Calculated properties

Q: What does HSE06 give for Na2Cu2PuTe4 (space group C2/m)?
A: The computed band gap is 0.00 eV.